Simulation summary

Within hybrid DFT (HSE06), Ba5P4(100) surface [Cmce, orthorhombic] (terminated by P over 2 Ba, from the bulk band edges) is found to have an E_vac − E_CBM of 2.8 eV.

Within r²SCAN+rVV10, Te2SO7(010) surface [Pmn21, orthorhombic] (terminated by a half layer of O over S, 2 O, a half layer of O and 2 Te) is found to have an O surface-atom displacement along the outward normal, referenced to the slab center of -0.22 Å.